Computed values

Task: estimate the r2SCAN+rVV10 result for the reaction HfCp(NMe2)3 → Hf(C5H5)(NMe2)2* + NMe2* (HfCp(NMe2)3 = (cyclopentadienyl)tris(dimethylamido)hafnium) at a full inhibitor layer of butyl(dimethylamino)dimethylsilane (bound by SiMe2(nBu)(NMe2) → SiC8H20N* + ½ H2; 1.3 per nm²), less one molecule per cell, on bare Cu(111) surface (in-plane cell area 1.48 nm²) (remark: the inhibitors move aside, over an unknown barrier).
Answer: TS bond length of the reacting Hf–N pair 3.19 angstrom, TS bond length of the reacting Hf–Cu pair 2.92 angstrom and TS bond length of the reacting N–Cu pair 1.94 angstrom

Q: What does r2SCAN+rVV10 give for the reaction Hf(NMe2)4 → Hf(NMe2)3* + NMe2* (Hf(NMe2)4 = tetrakis(dimethylamido)hafnium) at a full inhibitor layer of ethanol (bound by EtOH → C2H5O* + ½ H2; 5.7 per nm²), less one molecule per cell, on bare Ru(0001) surface (in-plane cell area 1.57 nm²) (remark: an unconfirmed saddle; the inhibitors move aside, over an unknown barrier)?
A: The TS bond length of the reacting Hf–N pair is 2.78 angstrom and the TS bond length of the reacting N–Ru pair is 2.17 angstrom.